Simulation summary

[DFT-r2SCAN] pentatitanium trisilicide [P6₃/mcm], Nb diffusion via vacancies, Ti-site substitutional–vacancy pair, vacancy also on the Ti site: local magnetic moment on Nb in the most stable configuration = 0 μB, ground-state relaxation volume = -2.9 Å^3, shortest Nb–Ti interatomic distance in the most stable configuration = 2.56 Å, shortest Nb–Si interatomic distance in the most stable configuration = 2.63 Å